Calculated properties

## single Cd atom on freestanding pristine monolayer SnS2 in the 1T phase, adsorption minimum, periodically repeated 48-atom sheet
HSE06+rVV10 on r2SCAN+rVV10 geometries results
highest occupied level relative to vacuum on the atom side: -5.44 eV
E_LUMO − E_vac (atom side): -4.57 eV